Calculated properties

Compound; Case; Method; Remark; Result
the reaction Si2H6* → SiH3SiH2* + H* on Mo(321) precovered with 7.2 Cl per nm²; 1.11 nm² cell; optB88-vdW//rev-vdW-DF2; "the same calculation in rev-vdW-DF2 missed its lab check on clean surfaces' barriers; the layer rearranges into a higher form than its reference, and a lower one may exist; an adsorbed state may be short-lived; it may split as it lands"; Ea from the adsorbed reactant 0.12 eV
elementary step CH3OH* → CH2OH* + H* on CO-covered Ir(111) with 3.9 preadsorbed CO per nm²; 1.03 nm² cell; r²SCAN+rVV10//rev-vdW-DF2; the same calculation in rev-vdW-DF2 missed its lab check on clean surfaces' barriers; "Ea from the adsorbed reactant 0.83 eV; transition-state energy relative to the separately adsorbed products 0.98 eV; change in apparent activation energy relative to the clean surface, both measured from the gas phase 0.18 eV"
decomposition of surface-bound CH3OH to surface-bound CH2OH and H on Rh(111) with 11.9 coadsorbed O atoms per nm²; 1.01 nm² cell; RPBE//rev-vdW-DF2; the barrier may be too high, as the path starts above the reactants' lowest state; "Ea from the adsorbed reactant 1.22 eV; change in apparent activation energy relative to the clean surface, both measured from the gas phase 0.24 eV"
the reaction Cu(acac)2* → Cu(acac)* + acac* on Al-terminated θ-CuAl2(001) precovered with 1.6 acac per nm²; 1.83 nm² cell, acac: acetylacetonate; r²SCAN+rVV10//rev-vdW-DF2; "the same calculation in rev-vdW-DF2 missed its lab check on clean surfaces' barriers; the surface itself rearranges; the layer rearranges into a higher form than its reference, and a lower one may exist; an adsorbed state may be short-lived; it may split as it lands; the saddle has no imaginary mode on a rigid slab; the saddle is mainly another motion than the bond's breaking"; Ea from the adsorbed reactant 0.30 eV
the reaction SiH2F* → SiHF* + H* on Co/Si-terminated CoSi2(110); -; optB88-vdW//rev-vdW-DF2; the same calculation in rev-vdW-DF2 missed its lab check; Ea from the adsorbed reactant 0.14 eV